First-principles data

HCO adsorbed on the Ir(211) surface precovered with 1.8 × 10^14 CH2CHCH2/cm², 1.09 nm² surface supercell by rev-vdW-DF2 -> shortest bond from adsorbate C to surface Ir 1.94 Å, shortest bond from adsorbate O to surface Ir 2.11 Å, C-H bond length within the adsorbate 1.11 Å, C-O bond length within the adsorbate 1.28 Å
gas-phase protolysis Ni(Me-amd)2 + HCOOH → Ni(Me-amd)(HCOO) + HMe-amd, HMe-amd: N,N'-dimethylacetamidine, Me-amd: N,N'-dimethylacetamidinate by PBE0-D3(BJ)//ωB97X-D3(BJ) (remark: the same calculation in ωB97M-V missed its lab check on activation energies; the saddle lies below the separated products; spin-contaminated) -> activation enthalpy at 298 K (from separated reactants, singlet path) -46.6 kJ/mol
rutile GeO2 (P42/mnm), interstitial Ti by G₀W₀@r2SCAN + r2SCAN relaxation energies (remark: a lower state may be missing; less sure for a partly filled d or f shell; an unsure finite-size correction; the host's gap may be too narrow; not converged with the cell's size; not checked against measurements) -> transition level above valence band (+4/+2) 2.57 eV
a-InGaZnO (In:Ga:Zn = 1:3:2), undefected host, quenched structure no. 6 by r2SCAN ΔSCF (remark: such values missed their lab check; a learned potential made the glass) -> change in the mean binding-energy difference O 1s less In 3d (relative to crystalline In2O3) 0.36 eV, change in the mean binding-energy difference O 1s less Ga 2p (relative to crystalline β-Ga2O3) -0.14 eV, change in the mean binding-energy difference O 1s less Zn 2p (relative to crystalline ZnO) -0.22 eV
Al-N hydrolysis step in acidic wet etching of AlN (modeled by the Al(OH)2(H2O)-NH2 cluster) with aqueous H3O⁺, extra explicit H2O: 3, etchant: 1 mol/L, reaction type: hydrolysis by DLPNO-CCSD(T)/CBS//B3LYP-D4 plus ωB97M-V/SMD solvation (remark: this method missed its lab check; the change with temperature is unreliable; the metal has fewer neighbors than in many solids, so may react far more easily than its film; the metal may hold too few waters; ωB97M-V's barriers on metals are below measured ones) -> log10 of the Eyring rate per bond in s⁻¹ (80 °C, 1 mol/L of etchant) 5.9, log10 of the Eyring rate per bond in s⁻¹ (160 °C, 1 mol/L of etchant) 5.3
the gas-phase protolysis Si(CH3)3(N(CH3)2) + PH3 → CH3Si(CH3)2PH2 + HN(CH3)2 by PW6B95-D3(BJ)//ωB97X-D3(BJ) (remark: the same calculation in ωB97M-V missed its lab check on activation energies) -> activation enthalpy at 298 K (from separated reactants, singlet path) 140.2 kJ/mol
3.0×10²¹ cm⁻³ Mn-doped SiC (polytype 4H, P63mc, C-site dopant fraction 6.25%), neutral dopants in a periodic supercell, hexagonal site with 4 Si neighbours, lattice fixed at the undoped host's r2SCAN values, site symmetry m, without spin-orbit coupling by TASK on r2SCAN geometries (remark: not checked against measurements; another form is close in energy, and other methods may prefer it) -> computed mean energy of the third-lowest minority-spin impurity band in the gap (above the valence band edge) 1.32 eV, computed bottom of the third-lowest minority-spin impurity band in the gap (above the valence band edge) 1.05 eV, computed top of the third-lowest minority-spin impurity band in the gap (above the valence band edge) 1.58 eV, filling of the third-lowest minority-spin impurity band in the gap 100 %, share on Mn of the third-lowest minority-spin impurity band in the gap 63 %, share on Mn's neighbors of the third-lowest minority-spin impurity band in the gap 16 %
H_i defect in amorphous Ga-Zn oxide, cation ratio Ga:Zn = 1:1, realization no. 7 of the 162-atom cell by r2SCAN + transition-state theory (remark: a learned potential made the glass; not checked against measurements) -> ratio of the proton's diffusivity to the deuteron's (at 100 °C) 1.9, ratio of the proton's diffusivity to the deuteron's (at 200 °C) 1.6, ratio of the proton's diffusivity to the deuteron's (at 300 °C) 1.5
wurtzite AlN, Ni_Al center, charge -2, spin 1/2, about Cs symmetry, nucleus: Al with 4 N at 1.82 to 1.91 Å, 3.17 Å from the atom with the most spin by DD-PBE0 on HSE06 geometries -> quadrupole coupling eQVzz/h of ²⁷Al -6.12 MHz, net spin on the atom (in its Voronoi cell) 0.001 electrons
bare β-Mo2N(001), ordered monolayer of the thiol C8H18S (R-SH → RS* + ½ H2, R = octyl), 5.54 molecules per nm², 1 per cell by r2SCAN+rVV10 on rev-vdW-DF2 geometries (remark: not checked against measurements; r2SCAN+rVV10's magnetism here may be an artefact; the uncoated surface has a lower, rebuilt form) -> reaction energy per molecule (from the uncoated surface and the gas, negative if favourable) -2.72 eV
hydroxylated wurtzite ZnO(10-10), with 3.0 terminal OH, 3.0 bridging OH and 3.0 H2O per nm², N atom (in C6H18N3Zr; bonded to 2 C and Zr; one of 3 alike) of the adsorbed product of the step O-H* + Zr(NMe2)4 → O-Zr(NMe2)3* + HNMe2, coverage 0.75 per nm² by r2SCAN ΔSCF on r2SCAN+rVV10 geometries (remark: not checked against measurements; the product may have lower forms) -> core-level N 1s binding-energy shift (relative to N bonded to 2 C and Zr in gaseous Zr(NMe2)4) -0.77 eV, initial-state part of the N 1s shift (relative to N bonded to 2 C and Zr in gaseous Zr(NMe2)4) -0.03 eV, final-state (screening) part of the N 1s shift (relative to N bonded to 2 C and Zr in gaseous Zr(NMe2)4) -0.74 eV
amorphous In-Ga-Zn oxide (In:Ga:Zn = 1:1:2), O atom (bonded to 1 In and 3 Zn; to 1 In and 2 Zn without the defect; 3.90 Å from the defect) at interstitial H (charge +1; as a hydroxyl; nearest metals Zn at 2.3 Å, Zn at 2.4 Å, Ga at 2.8 Å, Zn at 3.1 Å and Ga at 3.2 Å) by LAK on r2SCAN geometries (remark: such values missed their lab check; a learned potential made the glass) -> quadrupole coupling C_Q of ¹⁷O 3.01 MHz